Calculated properties

Crystal, Case, Method, Remark, Result
"bare germanium (001) wafer surface, 2×1 reconstructed", "reaction GeH3SiH3(g) → GeH2SiH3* + H* (dissociative adsorption) at the two atoms of one dimer (bare Ge and bare Ge), lateral cell area of 2.56 nm²", r2SCAN+rVV10, not checked against measurements, adsorption energy of the reactant before it reacts (negative values mean binding) -0.61 eV; reaction energy relative to the separated reactants -1.92 eV
amorphous oxide of Ga and Zn in the atomic ratio 1:5, "Ga atom (bonded to 5 O; 3.76 Å from the defect) at interstitial H (charge -1; as a hydroxyl; nearest metals Zn at 2.3 Å, Zn at 2.3 Å, Zn at 2.4 Å, Zn at 2.4 Å and Zn at 2.5 Å)", DFT (r2SCAN), "such values missed their lab check; a learned potential made the glass; it may ionize in a larger cell; metals trap two of the electrons, and in HSE06 such forms are almost never as stable as charge +1; includes a lasting rearrangement of the glass", gallium-71 quadrupolar coupling C_Q 5.8 MHz; ηQ 0.53
perovskite SrHfO3 supercell of 8 formula units with 1 Hf replaced by In and another 1 by Ta, "lowest-energy config. found, stress = 0, SG P-1", DFT-PBEsol, not checked against measurements, "minimum Γ-point optical phonon wavenumber (40-atom cell, without LO/TO splitting) 64 1/cm; Gamma-point frequency of the top optical branch (40-atom cell, nonanalytic term omitted) 810 1/cm"
lone In adatom on stepped Au(111) at the B step (triangular microfacet), -, RPBE, -, ΔE(terrace → step foot) -0.204 eV
amorphous In-Zn oxide (In:Zn = 1:2), "O atom (neighbours Zn at 1.96 Å (which has 4 O), Zn at 1.97 Å (4 O), Zn at 2.07 Å (4 O), In at 2.21 Å (6 O)), defect-free, quenched sample 5, 1 eV broadening, energy scale calibrated to ZnO's measured peak", LAK with a full core hole on r2SCAN geometries, such values missed their lab check; a learned potential made the glass, "E_onset (O K-edge, σ = 0.25 Mb) 531.98 eV; intensity-weighted mean energy of the O K-edge absorption (528–548 eV) 538.33 eV; 1st peak energy in O K-XANES (of 4 peaks) 533.9 eV; hν at the 2nd of 4 O K-edge absorption maxima 535.2 eV; O K-edge XAS peak energy E_peak (3rd of 4) 543.2 eV; X-ray absorption peak energy Ep (O K edge, 4th of 4 peaks) 547.2 eV"
amorphous oxide of In and Zn in the atomic ratio 1:5, metal with a share of the trapped electrons at interstitial H (charge -1; with two electrons trapped on metals), LAK ΔSCF on r2SCAN geometries, "not checked against measurements; a learned potential made the glass; without the cell's charged background, about 0.2 eV higher per unit of positive charge; most sites may ionize in a larger cell; some sites include a lasting rearrangement of the glass; most sites are probably less stable than at charge +1", "Zn 2p ⟨ΔEb⟩ over 30 Zn sites (zero at the mean Zn binding energy of the film without defects) -0.05 eV; lowest Zn 2p chemical shift from the mean zinc binding energy in the defect-free film (30 sites where the atom is zinc) -0.59 eV; Zn 2p chemical shift with respect to the average Zn 2p binding energy in the defect-free film, highest of 30 sites where that atom is zinc 0.70 eV; average Zn 2p binding energy shift of the 6 Zn atoms coordinated by 2 O, with respect to the Zn average in the defect-free film 0.36 eV; average Zn 2p binding energy shift of the 24 Zn atoms coordinated by 3 O, with respect to the Zn average in the defect-free film -0.15 eV"
Sc-substituted Rh(100) (one host atom replaced in the top layer), -, rev-vdW-DF2, -, height of Sc relative to the top atomic plane of the clean surface 0.32 angstrom; Sc offset from the lattice site 0.32 angstrom; Sc–Rh nearest-neighbour distance 2.76 angstrom; net Bader charge of Sc 1.43 e; largest atomic displacement in the host lattice 0.05 angstrom
rearranged form of amorphous SiO2 with F, "one impact of a neutral 25 eV Kr atom, incident along the normal, aimed at a point 0.1 Å from the highest Si atom, on a line that passes 0.89 Å from F 0.8 Å above the top and 0.10 Å from Si 0.4 Å below the top, slab at 0 K, depths below the host's highest atom, negative above it", r2SCAN molecular dynamics, "one trajectory, not a mean; a learned potential made the glass", projectile–nearest-atom separation at 1.3 fs 3.37 angstrom; projectile–nearest-atom separation at 9.8 fs 2.75 angstrom; projectile–nearest-atom separation at 18.5 fs 2.18 angstrom; projectile–nearest-atom separation at 27.7 fs 1.88 angstrom; projectile–nearest-atom separation at 39.6 fs 2.09 angstrom; projectile–nearest-atom separation at 50.5 fs 1.89 angstrom